DFT results

| Compound | Space group | System | Functional | Remark | Result |
|---|---|---|---|---|---|
| IGZO | P2/m, no. 10 | Al_Ga-F_i pair, Ga and Zn ordered in rows, charge +2, spin 3/2, about C1 symmetry, nucleus: Al with 5 O at 1.82 to 1.96 Å and 1 F at 1.84 Å, part of the defect, 1.96 Å from the atom with the most spin | DD-PBE0 on HSE06 geometries | - | ²⁷Al quadrupolar coupling constant 7.83 MHz; Voronoi spin population of the atom -0.008 electrons |
| F_O defect in a-In-Ga-Zn-O with a cation ratio of In:Ga:Zn = 10:1:1 | - | O site with Ga, Zn and In neighbors at 1.83, 1.94 and 2.13 Å in the pristine host, Fermi level at the CBM, relative to ½F2 and ½O2 | HISS | a learned potential made the glass; not checked against measurements; one site in one model; may include the glass's own relaxation | ΔEf (charge +1) -1.46 eV |
| wurtzite Al0.67Sc0.33N(0001) film sandwiched between two Al(111) electrodes under short-circuit boundary conditions | - | 8 cation planes thick, ordered alloy with zigzag chains of the rarer cation, fcc Al strained to fit the film, abrupt single-domain model, with 1/3 F added for each outermost cation at its top interface, polarized away from the top interface | RPBE on r2SCAN+rVV10 geometries | not checked against measurements; an electrode reconstructed; an electrode reconstructed in the reference capacitor; includes any change in the interface's reconstruction | energy change from the stoichiometric interface (relative to F2 at 0 K, uncorrected) -3.45 eV per F added |
| gas-phase ligand-exchange reaction GeH4 + Al(CH3)3 → GeH3CH3 + AlH(CH3)2 | - | - | transition-state theory with Eckart tunneling on r2SCAN-D4//ωB97X-D3(BJ) | not checked against measurements | log10 of the high-pressure-limit rate constant (cm³ molecule⁻¹ s⁻¹) at 100 °C -28.2; log10 of the high-pressure-limit rate constant (cm³ molecule⁻¹ s⁻¹) at 200 °C -25.1; log10 of the high-pressure-limit rate constant (cm³ molecule⁻¹ s⁻¹) at 300 °C -23.0; log10 of the high-pressure-limit rate constant (cm³ molecule⁻¹ s⁻¹) at 400 °C -21.5 |
| the gas-phase reaction LaCl3(OMe2) → LaCl3 + Me2O | - | - | a collision-limit estimate on PBE0-D3(BJ) | not checked against measurements | upper-limit estimate of log10(k∞ / s⁻¹) at T = 200 °C 5.7; upper-limit estimate of log10(k∞ / s⁻¹) at T = 300 °C 7.8; upper-limit estimate of log10(k∞ / s⁻¹) at T = 400 °C 9.3 |
| atomic O on the Al/Co-terminated CoAl(110) surface | - | the most weakly bound atom of an adsorbed layer of 10.3 O atoms/nm² (7 per cell), with the others left on the surface, most stable site | rev-vdW-DF2 | magnetic, but relaxed without spin | maximum displacement of a substrate atom due to all O atoms in the supercell 0.88 Å; lattice distortion energy of the host per cell, induced by all O atoms together 2.89 eV |
| gas-phase reaction EtCpH → cyclo[C(CH2)CH2CHCHCH] + CH3 | - | EtCpH: 1-ethylcyclopentadiene | optB88-vdW//PBE0-D3(BJ) | - | reaction enthalpy ΔrH at T = 298 K 267.5 kJ mol⁻¹ |
| H3O⁺-promoted hydrolysis of the Si–O bond in the Zr silicate model cluster Si(OH)3-OZr(OH)3 in water | - | 3 additional explicit water molecules, 1 M etchant, associative mechanism | ωB97M-V/SMD//B3LYP-D4 | this method missed its lab check; in ωB97M-V/SMD it lies below a neighboring minimum, so is no barrier from that side; includes the metal's uptake of water; the metal may hold too few waters; forms with a further bridge, which can be much lower, were left out | ΔG‡(TS2, H transfer) measured from the separated reactants at 25 °C 9.2 kJ mol⁻¹ |
| Σ43 (761)[-111] symmetric tilt grain boundary in bcc Mo | - | - | LAK + Landauer transport | the same calculation in r2SCAN missed its lab check; may not be converged | resistance-area product 0.653 fΩ m²; mean electron reflectance 42.4 %; ballistic Landauer conductance per unit area 0.6490 ×10¹⁵ S/m² |
| porous organosilicate glass (SiCOH) with two methyl groups to three Si (modelled as Si27C18O45H54) | - | one CO molecule, at one cell's lowest site, centred 2.81 Å from the nearest atom of the undisturbed glass, closest contact C to H 2.84 Å, at rest | r2SCAN+rVV10 | the glass is a bond-switching model | largest harmonic wavenumber of the guest species with the host immobilized 2180 cm⁻¹; 2nd highest harmonic vibrational wavenumber of the guest in the rigid glass 130 cm⁻¹; 3rd highest harmonic frequency from the guest-only partial Hessian 100 cm⁻¹; 4th highest harmonic vibrational wavenumber of the guest in the rigid glass 70 cm⁻¹; 5th highest harmonic vibrational wavenumber of the guest in the rigid glass 40 cm⁻¹; 6th highest harmonic vibrational wavenumber of the guest in the rigid glass 40 cm⁻¹ |
| rutile tin dioxide | P42/mnm, no. 136 | In_Sn defect, [defect] = 1×10²⁰ cm⁻³, q = -1, ignoring scattering from mobile carriers | r2SCAN + T-matrix and Boltzmann transport | this method missed its lab check on dopants that give free carriers | mean inverse phonon lifetime at 1.5 THz from the defect mass difference alone 0.00094 ns⁻¹; mean inverse phonon lifetime at 2 THz from the defect mass difference alone 0.0035 ns⁻¹; mean inverse phonon lifetime at 3 THz from the defect mass difference alone 0.034 ns⁻¹; mean inverse phonon lifetime at 4 THz from the defect mass difference alone 0.16 ns⁻¹; mean inverse phonon lifetime at 6 THz from the defect mass difference alone 0.18 ns⁻¹; mean inverse phonon lifetime at 8 THz from the defect mass difference alone 0.11 ns⁻¹ |
| the first transition state in the aqueous cleavage of the Si-C bond of Si(OH)3-CH3 (a cluster model of a low-k organosilicate) by H3PO4 | - | 3 further explicit waters, etchant at 1 mol/L, dissociative path; at this point: Si-C breaks and 2 H transfers | B3LYP-D4/C-PCM | - | interatomic distance r(Si-C) for the bond to the departing group 1.998 Å; magnitude of the imaginary vibrational frequency 597 cm⁻¹ |
| first-formed intermediate in the aqueous reaction of OH⁻ with the SiGe model cluster SiF3-GeH3 that breaks the silicon–germanium bond | - | 3 further explicit waters, etchant at 1 mol/L, associative path; at this point: adduct | ωB97M-V/SMD//B3LYP-D4 | - | WBI(Si–Ge_leaving) 0.89; q_IAO(central Si) 1.69 e; IAO-derived partial atomic charge on the Ge being displaced 0.12 e; Wiberg bond index of the newly formed Si–O bond 0.42 |
| a-GaZnO (Ga:Zn = 5:1) | - | O atom (bonded to 3 Ga; to 4 Ga without the defect; 3.39 Å from the defect) at interstitial H (charge -1; as H on metal; nearest metals Ga at 1.6 Å, Ga at 2.4 Å, Ga at 2.9 Å, Ga at 3.0 Å and Zn at 3.1 Å) | r²SCAN | not checked against measurements; a learned potential made the glass; usually not the lowest form at this charge; without the cell's charged background, about 0.2 eV higher per unit of positive charge; with the core hole its sign may differ | O 1s binding energy shift without final-state effects, relative to the O average in the defect-free film 0.06 eV; defect-induced initial-state shift in the O 1s binding energy of the same atom -0.26 eV |
| aqueous-phase [YF4(H2O)3]− | - | distorted capped trigonal prismatic, singlet | ωB97M-V/SMD//B3LYP-D4 with no outer waters | - | HOMO energy -11.405 eV; lowest unoccupied molecular orbital (LUMO) energy (state may be diffuse) 0.666 eV; solvation energy ΔE_solv in implicit solvent -357.9 kJ mol⁻¹; μ about the COM 10.27 D |
| N_O defect in a-In-Ga-Zn-O with a cation ratio of In:Ga:Zn = 4:2:3 | - | threefold O site in the pristine host, with Ga at 1.85 Å and In at 2.09 and 2.14 Å | HSE06 (relaxed in HSE06) | a learned potential made the glass; not checked against measurements, and a related check on crystals missed; one site in one model; includes a lasting rearrangement of the glass | (0/1-) acceptor level below the conduction band 0.42 eV; (1+/1-) transition level above the valence band 1.48 eV; (0/1-) acceptor level above the valence band 1.85 eV |
| interstitial H at the metastable form of the coincidence interface of Al-terminated θ-CuAl2(001) with Ta-terminated WC-type TaN(0001) | - | one impurity atom per 1.08 nm², near-coincidence match of 3:15 surface cells, in-plane rotation 15°, misfit accommodated by straining TaN 0.1% and -3.7% | r²SCAN | not checked against measurements; an idealized interface, with no sites tried inside the TaN; the clean interface may be only metastable; the fracture surfaces are metastable; the host has moments that may be an artifact; the conductor would break within itself first | free-surface segregation energy (interstitial, bulk CuAl2 reference, solute on the CuAl2 fracture face, negative = binding) -0.67 eV |
| wurtzite Al0.67Sc0.33N with Ca on 4.17% of the cation sites and Si on 4.17% of the cation sites | - | stress-free, one quasi-random Al28Sc16Si2Ca2N48 cell | r2SCAN+rVV10 | this method missed its lab check | thickness-extensional coupling factor squared, k_t² 19.2 % |
| an O vacancy near the interface of amorphous HfO2 on amorphous Al2O3 | - | 0.3 Å into the amorphous Al2O3 from interface 2, at a site bonded to 1 Al + 2 Hf | TASK | one site in one model; a metastable level in HSE06; the same calculation in HSE06 missed its lab check | E(+1/0) − EV, with EV of amorphous HfO2 3.01 eV |
| α-cristobalite SiO2(101) with 4.9 single silanols per nm² | - | C atom (in C8H13HfO; bonded to 3 H and O) of the adsorbed product of the step O-H* + Hf(MeCp)2Me(OMe) → O-Hf(MeCp)Me(OMe)* + MeCpH, coverage 0.61 per nm² | r2SCAN ΔSCF on r2SCAN+rVV10 geometries | its lab check passed, but had no case like this; the product may have lower forms | binding energy Eb of the carbon 1s level with respect to the vacuum level of the surface without adsorbates (calibrated to one measured line) 291.92 eV |
| gaseous (CF3)2C=CH2 | - | name: hexafluoroisobutene | ωB97M-V//ωB97X-D3(BJ) | - | vertical ionization energy 11.84 eV; adiabatic ionization energy 11.32 eV; EA_ad 0.42 eV |
| SiBr3CH3 on the Si-terminated C49-TiSi2(021) surface (a < c < b) | - | - | rev-vdW-DF2 | - | ΔZPVE on adsorption 0.01 eV; net Bader charge of the adsorbate -0.03 e; work function shift on adsorption at 1 adsorbate per 1.36 nm² 0.00 eV; highest harmonic wavenumber of the adsorbate 3035 cm⁻¹ |
| surface reaction SiClCH3* → CH3* + SiCl* on the Si termination of TiSi(210) indexed with b < c < a | - | - | r2SCAN+rVV10//rev-vdW-DF2 | the same calculation in rev-vdW-DF2 missed its lab check | activation energy (Ea) relative to the adsorbed reactant state 1.45 eV |
| substitutional defect In_Se in an unsupported InSe sheet one monolayer thick | - | - | HSE | the defect holds the carrier little better than the perfect sheet does; the same atoms are lower as another defect; such values missed their lab check | (2+/1+) double donor level above the valence band -0.11 eV; (2+/1+) double donor level below the conduction band 2.38 eV; charge-state transition energy E(+2/+1) on the absolute vacuum scale -6.54 eV |